| crystal | space group | case | method | remark | result |
|---|---|---|---|---|---|
| Hf$_{2}$ZrSiC$_{4}$ | P3m1, #156 | $\mathrm{B_{Si}}$, sublattice concentration 1/4 | GGA-PBEsol | - | total spin moment m$_{s}$ of the cell 1 μB; max. atomic spin moment m$_{s}$ 0.324 μB |
| GaAl$_{2}$N$_{2}$P | P1, #1 | $\mathrm{Sn_{Al}}$ (site 3 of 4), sublattice concentration 1/8 | HSE | doubtful: it includes the strain energy of another functional's geometry | substitutional energy 3.53 eV |
| Ni$_{7}$PtSi$_{4}$ | I$\bar{4}$2m, #121 | - | PET-OMat-S (machine-learned potential) | - | volume 12.9 Å³ per atom |
| ZrPd14Au | P4/mmm | neutral Zr-on-Pd antisite (site 5 of 5), 32-atom cell | r²SCAN | - | average outward breathing displacement of the defect's nearest neighbours 0.008 Å; maximum displacement of a host atom from its unrelaxed position 0.209 Å |
| PbGeSi16C2 | Cm | - | DFT-LDA | doubtful: it includes the strain energy of another functional's geometry | formation energy from the elements 0.29 eV atom⁻¹ |
| Na2ThAs2 | P-3m1 | neutral As vacancy, 45-atom cell, from the pure elements | GGA-PBEsol | - | defect formation enthalpy ΔH$_{f}$ 3.38 eV |
| rock-salt tin telluride | - | $\mathrm{Nb_{Sn}}$, sublattice concentration 1/16 | r2SCAN+rVV10 | - | total spin moment m$_{s}$ of the cell 3 μB; max. atomic spin moment m$_{s}$ 2.240 μB |
| HgZn3Se2Te2 | R3m | - | HSE | doubtful | calculated largest E$_{g}$ near the Fermi energy 0.505 eV |